First-principles data

We ran r2SCAN molecular dynamics on the recoil ejection of HfF from the surface of rearranged form of amorphous HfO2 with F, then modified (O replaced by 2 F: 0.8 per nm²) (single trajectory, 16.41 eV kick to the whole HfF group along the outward normal (2 Hf-O and 5 Hf-F surface bonds, Hf 1.77 Å below the topmost atom), 1.19 nm² cell at 0 K, fragment taken as the kicked atoms with the ligands they carried, less any lost on the way) (remark: may be off, as the trajectory didn't conserve energy well; a learned potential made the glass) and found that its fragment magnetic moment from atomic-sphere integration, t = 14.38 fs is 0.00 μ_B, its fragment magnetic moment from atomic-sphere integration, t = 26.65 fs is 0.00 μ_B, its fragment magnetic moment from atomic-sphere integration, t = 42.41 fs is 0.00 μ_B, its fragment magnetic moment from atomic-sphere integration, t = 62.38 fs is 0.00 μ_B, its fragment magnetic moment from atomic-sphere integration, t = 84.28 fs is 0.00 μ_B and its fragment magnetic moment from atomic-sphere integration, t = 110.31 fs is 0.00 μ_B.
When the recoil ejection of In from the surface of amorphous InGaZnO4 after 7.7 per nm² O-to-2 F replacements on the bare surface (kick along the outward normal to the In atom, which has 2 In-O and 4 In-F bonds to the surface and lies 1.78 Å below the highest atom, 1.16 nm² cell at 0 K, one trajectory after a recoil of 8.822 eV, the departing fragment being the kicked atoms with any ligands that hung on them, less any that have broken away) is calculated with r2SCAN molecular dynamics (remark: may be off, as the trajectory didn't conserve energy well; a learned potential made the glass), the fragment magnetic moment from atomic-sphere integration, t = 14.87 fs is 0.00 μ_B, the fragment magnetic moment from atomic-sphere integration, t = 31.3 fs is 0.00 μ_B, the fragment magnetic moment from atomic-sphere integration, t = 49.3 fs is 0.00 μ_B, the fragment magnetic moment from atomic-sphere integration, t = 70.3 fs is 0.00 μ_B, the fragment magnetic moment from atomic-sphere integration, t = 106.3 fs is 0.00 μ_B and the fragment magnetic moment from atomic-sphere integration, t = 166.31 fs is 0.00 μ_B.
We ran r2SCAN molecular dynamics on the recoil ejection of ZrF from the surface of fluorinated monoclinic ZrO2(-111), with 18.0 F per nm² (kick along the outward normal to the group ZrF as a whole with ligands that it shared with its neighbours, which has 3 Zr-O, 3 Zr-F and 1 F-Zr bonds to the surface and whose Zr lies 2.30 Å below the highest atom, 1.33 nm² cell at 0 K, one trajectory after a recoil of 17.5 eV, the departing fragment being the kicked atoms with any ligands that hung on them, less any that have broken away) (remark: may be off, as the trajectory didn't conserve energy well) and found that its fragment magnetic moment from atomic-sphere integration, t = 9.58 fs is 0.00 μ_B, its fragment magnetic moment from atomic-sphere integration, t = 20.17 fs is 0.00 μ_B, its fragment magnetic moment from atomic-sphere integration, t = 31.73 fs is 0.00 μ_B, its fragment magnetic moment from atomic-sphere integration, t = 43.32 fs is 0.00 μ_B, its fragment magnetic moment from atomic-sphere integration, t = 56.1 fs is 0.00 μ_B and its fragment magnetic moment from atomic-sphere integration, t = 73.77 fs is 0.00 μ_B.